First-principles data

When the reaction Si3H8(g) → Si3H7* + H* (dissociative adsorption) at the two atoms of one dimer (bare Ge and bare Ge) on H/Ge(001)-(2×1), H-covered everywhere but the reaction site (cell cross-section 2.56 nm² parallel to the surface) is calculated with r2SCAN+rVV10, the R(Si-Ge) in the transition-state geometry, new bond is 2.81 Å, the R(H-Ge) in the transition-state geometry, new bond is 1.68 Å, the TS bond length of the Si–H bond that is cleaved is 1.76 Å and the lower bound on the TS imaginary frequency is 186 1/cm.
When Cd on B's site beside a vacancy of N in free-standing monolayer h-BN is calculated with HSE06 (remark: such sites, shapes and spins missed their lab check), the overall spin moment when the charge is -1 is 1 μB, the distance from Cd to the nearest N atom, charge state q = -1 is 2.15 Å, the atomic charge of Cd by Bader partitioning, total charge -1 is 0.59 e, the overall spin moment when the charge is -2 is 0.0 μB, the distance from Cd to the nearest N atom, charge state q = -2 is 2.26 Å and the atomic charge of Cd by Bader partitioning, total charge -2 is 0.20 e.
When an ordered monolayer of the amine C10H6F17N (R-NH2 → RNH2*, R = 1H,1H,2H,2H-perfluorodecyl) on wurtzite ZnO, clean (10-10) surface (2.39 molecules/nm², 2 per cell) is calculated with optB88-vdW on rev-vdW-DF2 geometries (remark: not checked against measurements), the energy change per molecule on reaction of the gas with the uncoated surface (negative if energy is released) is -2.70 eV.
We ran r2SCAN+rVV10//rev-vdW-DF2 on H abstraction from CH3CH2I* forming CH3CHI* and H* on Rh(111) functionalized with 1.9 acac per nm² (1.57 nm² cell, acac: acetylacetonate) (remark: the same calculation in rev-vdW-DF2 missed its lab check on clean surfaces' barriers; the slab's lower magnetic state isn't used; the clean surface's cell may differ in width; the clean surface's value is doubtful) and found that its change in transition-state energy from the clean surface, with both energies relative to the gas is 0.69 eV.
When interstitial Fe in wurtzite BeO (space group P63mc) (with the pure elements as reservoirs) is calculated with HSE06 (remark: a lower state may be missing; not converged with the cell's size; a hybrid suits this metal reservoir poorly; not checked against measurements), the formation energy E_f of the defect with charge -2 for a Fermi level at the top of the valence band is 25.93 eV.
We ran DD-r2SCAN on a rhodium-on-gallium substitution (RhGa) in GaP (gallium(III) phosphide) (ground-state configuration in each charge state) (remark: not checked against measurements) and found that its lowest eigenvalue of the elastic dipole tensor in charge state +1, with the Fermi level at the VBM (positive for lattice expansion) is -4.3 eV, its middle of the three eigenvalues of the elastic dipole P, charge state q = +1, Fermi level pinned at the VBM, P > 0 for expansion is -3.9 eV and its highest elastic dipole principal value for the defect with charge +1, Fermi level at the top of the valence band (expansion positive) is 2.7 eV.
We ran HSE06 on Al on Ga's site next to a vacancy of Ga in wurtzite GaN (space group P63mc) (net spin 2 μB at charge +1 and 3 μB at charge 0, in a metastable form at charge +1) (remark: may be a broken-symmetry spin state; the spin is unsure; such values missed their lab check) and found that its Franck–Condon shift dFC in charge state +1, from the geometry of charge state 0 is 0.47 eV, its Huang–Rhys factor in charge state +1, starting from the geometry of charge state 0 is 11, its effective phonon energy ħΩ in charge state +1, along the +1/0 configuration coordinate is 35 meV, its Franck–Condon shift dFC in charge state 0, from the geometry of charge state +1 is 0.36 eV, its Huang–Rhys factor in charge state 0, starting from the geometry of charge state +1 is 8.6 and its effective phonon energy ħΩ in charge state 0, along the +1/0 configuration coordinate is 31 meV.
We ran r2SCAN+rVV10 on monolayer PbGeSe2 in the SnS structure, Ge and Se on top, Pb and Se at the bottom (optimized from a polar starting geometry) (remark: not checked against measurements; another form is lower than the polar one) and found that its shortest Pb–Se bond length for 5-coordinate Pb is 2.77 Å, its longest Pb–Se contact around Pb in 5-fold coordination is 3.20 Å, its shortest Ge–Se bond length for 5-coordinate Ge is 2.53 Å and its longest Ge–Se contact around Ge in 5-fold coordination is 3.47 Å.